Task: estimate the r²SCAN result for CsErTe3Zn (space group Cmcm).
Answer: lattice thermal conductivity along a at 300 K by the Boltzmann equation in r2SCAN 1.54 W/(m K), lattice thermal conductivity along b at 300 K by the Boltzmann equation in r2SCAN 0.36 W/(m K), lattice thermal conductivity along c at 300 K by the Boltzmann equation in r2SCAN 0.87 W/(m K), free path beyond which half of the heat is carried at 300 K by the Boltzmann equation in r2SCAN 12.6 nm, mean lattice thermal conductivity with one isotope of each element at 300 K by the Boltzmann equation in r2SCAN 0.93 W/(m K) and share of the heat-carrying phonons' scattering that is by four-phonon collisions at 300 K by the Boltzmann equation in r2SCAN 14.3 %

Task: estimate the r2SCAN+U result for LuV2O6 (space group P-1).
Answer: volume 12 Å³/atom